Calculated properties

DFT-PBEsol run on YZrCo6B4 [P6/mmm] (remark: doubtful: it includes the strain energy of another functional's geometry) finished: mixing enthalpy with respect to P6/mmm YCo3B2 and P6/mmm ZrCo3B2 = 6.303 meV per atom
MACE-MPA-0 (machine-learned potential) run on trigonal Te [P3121], (0001) surface, 8.0 Å film (remark: doubtful) finished: surface energy σ = 0.29 J/m²
DFT-PBEsol run on cubic MgZn3S4 [P-43m, no. 215] finished: mixing enthalpy with respect to F-43m ZnS and F-43m MgS = 11.63 meV per atom
DFT (r2SCAN) run on WTiC2 [P-6m2], (11-20) surface, 5.4 Å film finished: vacuum work function = 4.31 eV